- Cs2Al2N2S [C2/m]: DFT-LDA (remark: doubtful) harmonic average of the effective mass of holes over crystal directions 0.904 m_0